Computed values

Formula & Case & Functional & Remark & Result \\
\hline
gaseous CrS2 & name: chromium disulfide & ωB97M-V//ωB97X-D3(BJ) & spin-contaminated & change in the cation's energy on relaxing from the neutral's geometry (the cation is rearranged) -2.36 eV; change in the anion's energy on relaxing from the neutral's geometry -0.27 eV \\
the reaction hfac* + HCOOH* → Hhfac* + HCOO* on Cu(111) & Hhfac: hexafluoroacetylacetone (enol), hfac: hexafluoroacetylacetonate & harmonic transition-state theory on RPBE//rev-vdW-DF2 & - & log10 of the forward rate constant in s⁻¹ (200 °C, per site at unit coverages) 1.8; log10 of the forward rate constant in s⁻¹ (300 °C, per site at unit coverages) 3.4; log10 of the forward rate constant in s⁻¹ (400 °C, per site at unit coverages) 4.5; log10 of the backward rate constant in s⁻¹ (300 °C, per site at unit coverages) -0.4 \\
aqueous cleavage of the Si-N bond of Si(NH2)3-N(SiH3)2 (a cluster model of silicon nitride) by NH2OH (by its O) & 1 M etchant, 3 more waters treated explicitly, associative channel & ωB97M-V/SMD//B3LYP-D4 & this method missed its lab check & electronic energy of the third intermediate relative to the separated reactants (adduct) -87.4 kJ/mol; electronic energy of the fourth transition state relative to the separated reactants (Si-N breaks) -11.4 kJ/mol; electronic energy of the product complex relative to the separated reactants -88.4 kJ/mol \\
I_Al defect in the topmost plane of the Al-terminated (110) surface of Al₃Ti & I moves off-site on relaxation & rev-vdW-DF2 & - & height of I above the clean surface's top atoms 1.53 Å; displacement of I from the lattice site 2.06 Å; distance from I to the nearest Al 2.61 Å; distance from I to the nearest Ti 3.03 Å; Bader charge of I -0.69 e; largest displacement of a host atom 0.22 Å \\
reaction Al(C2H5)(acac)* → Al(acac)* + C2H5* on Al-terminated θ-CuAl2(001) & acac: acetylacetonate & r2SCAN+rVV10//rev-vdW-DF2 & this method puts whole depositions too far uphill; the surface itself rearranges & reaction energy (each species adsorbed separately) 0.87 eV \\
Zn interstitial in a-TaC & atom relaxed after insertion at the largest voids, unweighted mean over sites & r2SCAN meta-GGA & a learned potential made the glass & Bader charge of Zn (at rest) 0.41 e; Bader volume of Zn (at rest) 11.9 Å³; magnetic moment of Zn (at rest) 0.0 μB; distance from Zn to its nearest atom (at rest) 2.07 Å \\
amorphous InGaZnO4 of low density (4.75 g/cm³) & Zn atom (bonded to 3 O; 3.58 Å from the defect) at interstitial H (charge -1; as a hydroxyl; nearest metals Zn at 2.4 Å, In at 2.7 Å, In at 2.8 Å, Zn at 2.9 Å and In at 2.9 Å) & LAK on r2SCAN geometries & such values missed their lab check; a learned potential made the glass; metals trap two of the electrons, and in HSE06 such forms are almost never as stable as charge +1; includes a lasting rearrangement of the glass & quadrupole coupling C_Q of ⁶⁷Zn 53.9 MHz \\
free-standing (101) slab of polar orthorhombic (Pca21) ZrO₂ with 4 cation layers & polar along c, both faces bare & r2SCAN+rVV10 & not checked against measurements & mean bond length of O bound to 2 cations (at the polarization's positive face) 2.00 Å; mean Bader charge of O bound to 2 cations (at the polarization's positive face) -1.26 e; mean bond length of O bound to 3 cations (at the polarization's positive face) 2.14 Å; mean Bader charge of O bound to 3 cations (at the polarization's positive face) -1.32 e \\
wurtzite zinc oxide & S_O, charge 0, atom: Zn with 3 O at 1.96 to 1.97 Å and 1 S at 2.24 Å, 2.2 Å from the defect & HSE06 ΔSCF on r2SCAN geometries & such values missed their lab check, which had only other elements & core-level Zn 2p binding-energy shift (relative to the perfect crystal) 0.10 eV \\
charge-compensated Mg-doped tetragonal HfO₂ (P42/nmc) with Mg on 9.38% of cation sites and vacancies on 4.69% of O sites & unstressed, disorder represented by a single Hf₂₉Mg₃O₆₁ quasirandom cell & GGA-PBEsol & the same calculation in r2SCAN+rVV10 missed its lab check; the tetragonal cell is distorted, and is tetragonal only on average; nearer to cubic than to tetragonal & mean static permittivity (at fixed strain) 27.3; lowest principal static permittivity (at fixed strain) 25.0; middle principal static permittivity (at fixed strain) 26.2; highest principal static permittivity (at fixed strain) 30.5 \\
H/AlN(0001) & reaction SiH4(g) + H* → SiH3* + H2(g) (exchange with a surface group; the molecule's H atom bonds to the surface group's H atom, and the rest of the molecule stays on the surface) at a surface Al atom, H coverage of 3/4 monolayer, surface supercell of 1.00 nm² & HSE06-D3(BJ)//r2SCAN+rVV10 & not checked against measurements & activation barrier (from the adsorbed state) 1.08 eV; transition-state energy (relative to the separated reactants) 0.08 eV; reverse barrier (from the adsorbed products) 1.08 eV \\
AlI/Mo(111) & - & optB88-vdW//rev-vdW-DF2 & the same calculation in rev-vdW-DF2 missed its lab check on binding energies & harmonic free energy of adsorption at 10 Pa (200 °C) -2.47 eV; harmonic free energy of adsorption at 10 Pa (300 °C) -2.22 eV; harmonic free energy of adsorption at 10 Pa (400 °C) -1.98 eV \\